Formula & Symmetry & System & Theory & Result \\
\hline
Ba3 N1 & P6$_{3}$/mcm, #193 & point defect Y$_{\mathrm{Ba}}$, 1 in 18 & AM05 & density of electronic states g(E) within roughly 0.4 eV on either side of the Fermi level 0.929 states/eV per atom \\
TiNbSi4 & F222 & - & LDA & density of electronic states g(E) within roughly 0.4 eV on either side of the Fermi level 0.275 states/eV per atom \\
C1 N1 Ti2 & R$\bar{3}$m, #166 & point defect P$_{\mathrm{C}}$, 1 in 7 & LDA & density of electronic states g(E) within roughly 0.4 eV on either side of the Fermi level 0.336 states/eV per atom \\
ScInAlAs3 & P3m1 & - & PBEsol & density of electronic states g(E) within roughly 0.4 eV on either side of the Fermi level 0.304 states/eV per atom \\
Si1 Ti1 & Cmmm, #65 & neutral point defect Si$_{\mathrm{Ti}}$, 32-atom cell & LDA & density of electronic states g(E) within roughly 0.4 eV on either side of the Fermi level 0.633 states/eV per atom \\
As1 Ga7 Sb6 & R3m, #160 & point defect Se$_{\mathrm{Sb}}$ (site 2 of 6), 16.7% Se & LDA & density of electronic states g(E) within roughly 0.4 eV on either side of the Fermi level 0.151 states/eV per atom \\
C2 Si1 W1 & P3m1, #156 & point defect Ta$_{\mathrm{W}}$ (site 1 of 2), 1 in 8 & LAK & density of electronic states g(E) within roughly 0.4 eV on either side of the Fermi level 0.300 states/eV per atom \\
ordered Ta$_{0.5}$Nb$_{0.5}$N & P$\bar{6}$m2, #187 & point defect C$_{\mathrm{N}}$, 1 in 24 & r2SCAN & density of electronic states g(E) within roughly 0.4 eV on either side of the Fermi level 0.197 states/eV per atom \\
Pt2 Si2 Y1 & P4/nmm, #129 & - & BLYP & density of electronic states g(E) within roughly 0.4 eV on either side of the Fermi level 0.449 states/eV per atom \\
HfMoCN & P3 & - & RPBE & density of electronic states g(E) within roughly 0.4 eV on either side of the Fermi level 0.309 states/eV per atom \\
RhB & P63/mmc & P substituting for B, 1 in 16 & PBEsol & density of electronic states g(E) within roughly 0.4 eV on either side of the Fermi level 0.204 states/eV per atom \\
Mo1 S1 Se4 Te3 Ti1 W2 & Pm, #6 & - & SCAN & density of electronic states g(E) within roughly 0.4 eV on either side of the Fermi level 0.284 states/eV per atom \\
B11 ZrAg & - & - & PBEsol & density of electronic states g(E) within roughly 0.4 eV on either side of the Fermi level 0.549 states/eV per atom \\
Ge1 Ni1 Pd1 & P4/nmm, #129 & - & PBE & density of electronic states g(E) within roughly 0.4 eV on either side of the Fermi level 0.226 states/eV per atom \\
Co2 Hf1 & Fd$\bar{3}$m, #227 & neutral point defect Co$_{\mathrm{Hf}}$, 24-atom cell & BLYP & density of electronic states g(E) within roughly 0.4 eV on either side of the Fermi level 1.335 states/eV per atom; spin polarization near the Fermi level -28.62 %; total magnetization of the cell 8.674 μ_B; maximum site-projected spin moment 0.964 μ_B \\
Al1 Cu1 & P6$_{3}$/mmc, #194 & point defect Au$_{\mathrm{Cu}}$, 25% Au & r2SCAN & density of electronic states g(E) within roughly 0.4 eV on either side of the Fermi level 0.242 states/eV per atom \\